Simulation summary

compound	space group	functional	formation energy [eV per atom]
TaLuSe<sub>4</sub>	P2/c, No. 13	BEEF-vdW	-1.00